Computed values

Formula & Space group & Method & Result \\
\hline
TiAg3 & #129 & r2SCAN meta-GGA & shear modulus 36 GPa; Young's modulus 97 GPa \\
Ni4Au2Si7 & P-4m2 & r2SCAN meta-GGA & volume 14.2 Å³ per atom \\